When Cs2LiCr3F12 (R-3m) is calculated with r2SCAN+U, the n-type DOS effective mass is 6.8 m₀, the effective density of states in the conduction band at 300 K is 4.4e+20 cm^-3, the E(next same-spin CB) − E(lowest CB) is 0.00 eV, the energy distance to the bottom of the conduction band of opposite spin is 0.98 eV, the hole effective mass is 16 m₀ and the DOS effective mass m*_DOS (holes) is 19 m₀.
When Cu1 Nd3 S7 Si1 (P63, hexagonal) is calculated with DFT-r2SCAN, the n-type DOS effective mass is 1.3 m₀, the effective density of states in the conduction band at 300 K is 3.6e+19 cm^-3, the splitting between the lowest and second-lowest conduction bands is 0.57 eV, the hole effective mass is 2.1 m₀, the DOS effective mass m*_DOS (holes) is 3.2 m₀ and the Nv at 300 K is 1.4e+20 cm^-3.